According to MACE-MPA-0 (machine-learned potential), Si substituting for Ge (9-fold site) in CuCo2Ge2 (space group P2/c) (1 in 12) has a substitution energy of -0.5 eV.
According to HSE06, gallium at the hafnium position (Ga_Hf) in Heusler HfNi₂Al (sublattice concentration 1/8) has a substitution energy of 0.8 eV.
At the BEEF-vdW level, a neutral Ti vacancy in Ti2VSi6 (space group C222) (36-atom cell, from the pure elements) (remark: doubtful: it includes the strain energy of another functional's geometry) shows an energy of formation of 3.9 eV.
At the r2SCAN level, Nb7V (space group I4/mmm) shows an electronic density of states near the Fermi level (within about 0.4 eV) of 1.418 states/eV per atom.
According to HISS, a Cd₃Zn₂S₃Te₂(010) slab (space group Cm) (4.2-Å-thick slab) has a theoretical min. direct gap of 3.522 eV.
At the TPSSh level, Sr₂TaNbN₂O₄ (space group I4) shows a ΔE_mix vs. I4cm SrNbNO₂ and I4cm SrTaNO₂ of 1.598 meV per atom.
At the BLYP level, a Ti₃AuAl₂(010) slab (space group Cmmm) (5.9-Å-thick slab) shows an E_vac − E_F of 3.6 eV.
At the r2SCAN level, Pt2Ni (space group I41/amd) shows an a of 3.809 Å, a c lattice constant of 23.08 Å, a calculated density of 17.81 g/cm^3, a mean distance to the closest neighbouring atom of 2.663 Å and a min. internuclear distance of 2.644 Å.
According to SG4, a (010)-oriented film of In₅Ge (ca. 8 Å thick, outermost indium exchanged for gallium) has an E_vac − E_F of 4.1 eV.
At the optPBE-vdW level, In₃GaNAs₃ (space group P1) shows an electronic density of states near the Fermi level (within about 0.4 eV) of 0.109 states/eV per atom.
According to r2SCAN, a La₆Ru₂Zn(010) slab (space group C2/m) (5.2-Å-thick slab) has a mean distance to the closest neighbouring atom of 2.683 Å, a geometric slab thickness excluding atomic radii of 3.591 Å and a min. internuclear distance of 2.576 Å.
At the HSE06 level, MgCu2F8 (space group I422) (remark: doubtful: two programs disagree under PBEsol) shows a theoretical max. energy gap near E_F of 3.698 eV and a theoretical energy separation between the highest filled and lowest empty states of 3.698 eV.
At the PBEsol level, a ThNiSi(110) slab (space group I4₁md) (7.1-Å-thick slab) shows an electronic density of states near the Fermi level (within about 0.2 eV) of 0.944 states/eV per atom.
According to B3LYP, Sb substituting for Sc in YScO3 (space group Pnma) (1 in 8) has a theoretical max. energy gap near E_F of 3.861 eV and a theoretical energy separation between the highest filled and lowest empty states of 3.861 eV. As measured, YScO3 (amorphous) has a band gap of 6.0 eV (film).
At the PBEsol level, Ta₂Ir₂Au (space group P4/mbm) shows an elastic stiffness coefficient c33 of 410.4 GPa, an elastic stiffness coefficient c44 of 95.32 GPa and a Poisson's ratio from the Hill-averaged bulk and shear moduli of 0.371.
At the PBEsol level, Sc8As3PSe4 (space group R-3m) shows an electronic density of states near the Fermi level (within about 0.4 eV) of 0.399 states/eV per atom.
At the DSH level, beryllium at the silicon position (Be_Si) in Ba₃SiO₅ (space group I4/mcm) (sublattice concentration 1/4) shows a theoretical energy separation between the highest filled and lowest empty states of 3.643 eV, a net magnetic moment of the simulation cell (spin only) of 2 Bohr magnetons and a maximum local spin moment of 0.476 Bohr magnetons.
According to HSE06, W substituting for Zn in LiNbO3-type ZnSnO3 (space group R3c) (1 in 8) (remark: doubtful: it includes the strain energy of another functional's geometry) has a substitution energy of 3.0 eV.
At the TASK level, a sheet of PtTeCl2 (space group P-1) (2 layers) shows an ionization potential (IP) of 7.2 eV.
At the r2SCAN+D3(BJ) level, Nb₂TiSe₆ (space group C2/m) shows a cell volume per atom of 22 Å^3/atom.
According to GW (G₀W₀@PBEsol), BaAl₂Te₄ (space group P4/nbm) has a theoretical electronic band gap of 2.4 eV.
According to HSE06, ZnSe (space group P4₂/mnm) has a theoretical electronic band gap of 2.5 eV. Experiment gives ZnSe (cubic, F-43m) a band gap of 2.8 eV.
According to AM05, iridium at the ruthenium position (Ir_Ru) in Ca₂RuNiGe₂ (space group P4̄m2) (sublattice concentration 1/4) has an electronic density of states near the Fermi level (within about 0.4 eV) of 0.655 states/eV per atom.
At the r2SCAN+rVV10 level, Ca₂CrTaO₆ (space group C2/m) (remark: not the ground state) shows a maximum local spin moment of 2.500 Bohr magnetons.
According to EAM (force field), Ti₃Mo₅ (space group C2/m) has a cell volume per atom of 16 Å^3/atom.
At the LDA level, a Ga₄N₃As(010) slab (space group Cm) (6.7-Å-thick slab) shows an ionization potential (IP) of 5.4 eV.
According to PBEsol, Sc₂AgGa₂ (space group P4/mbm) has an E_f of -0.6 eV per atom.
According to PBEsol+SOC, PdCo₂NiGe₂ (space group P3m1) has an electronic density of states near the Fermi level (within about 0.2 eV) of 0.719 states/eV per atom, a maximum local spin moment of 0.203 Bohr magnetons and a largest absolute orbital contribution to an atom's magnetic moment of 0.013 Bohr magnetons.
According to PBEsol, Fe2PdMn2Co4 (space group C2/m) (remark: doubtful) has an average distance from Mn to its 12 nearest neighbors of 2.470 Å and an average distance from Co to its 12 nearest neighbors of 2.485 Å.
At the r2SCAN level, molybdenum at the bismuth position (Mo_Bi) (site 2 of 2) in Ca₂Bi₂O₇ (space group Imma) (sublattice concentration 1/8) shows an a of 7.638 Å, a lattice parameter b of 10.63 Å, a c lattice constant of 7.610 Å, a ⟨d⟩ from the doped site to its 6 NNs of 1.907 Å and a ΔV/V (per-atom volumes) of -0.599 %.
At the SevenNet-l3i5 (machine-learned potential) level, V18CuNi2P3 (space group P3) (remark: doubtful: it includes the strain energy of another functional's geometry) shows an E_f of -0.4 eV per atom.
According to HSE06, a V₁₁Ru(001) slab (space group Immm) (12.5-Å-thick slab) has an E_vac − E_F of 5.0 eV.